At the r2SCAN on HSE06 geometries level, a germanium atom occupying a titanium lattice site (Ge_{Ti}) in anatase (TiO2) (charge +1, spin 1/2, about Cs symmetry, nucleus: Ti with 6 O at 1.87 to 2.30 Å, 2.3 Å from the atom with the most spin) (remark: in a test radical the isotropic part was over 25% off the all-electron value) shows a ⁴⁷Ti isotropic hyperfine coupling constant of 2.14 MHz and an axial component of the ⁴⁷Ti hyperfine tensor, (A∥ − a_iso)/2 of 0.08 MHz.